Simulation summary

Q: What does transition-state theory on r2SCAN+rVV10 give for the reaction O-H* + Mo(MeCp)(CO)2(NO) → O-Mo(CO)2(NO)* + MeCpH (Mo(MeCp)(CO)2(NO) = dicarbonyl(methylcyclopentadienyl)(nitrosyl)molybdenum) on amorphous SiO2 with 4.1 OH per nm² (1.45 nm² cell, gas at 10 Pa) (remark: this method missed its lab check on sticking probabilities; one patch of a glass that a learned potential made; the slab has a lower form)?
A: The log10 of the net rate per site in s⁻¹ at 150 °C, ignoring competing reactions is -9.2, the log10 of the net rate per site in s⁻¹ at 250 °C, ignoring competing reactions is -7.7, the log10 of the net rate per site in s⁻¹ at 350 °C, ignoring competing reactions is -6.6 and the log10 of the net rate per site in s⁻¹ at 450 °C, ignoring competing reactions is -5.8.

Task: estimate the r2SCAN+rVV10 result for polar orthorhombic (Pca21) ZrO2 with Sb on 6.25% of the cation sites and compensating vacancies on 1.56% of the O sites (stress-free, one quasi-random Zr30Sb2O63 cell, single domain, axis 1 the long one and 3 along the polarization as counted from fluorite).
Answer: frozen-ion piezoelectric constant e33 0.66 C/m2, relaxed-ion minus clamped-ion piezoelectric constant e33 -2.03 C/m2 and elastic stiffness coefficient C33, clamped-ion contribution 405 GPa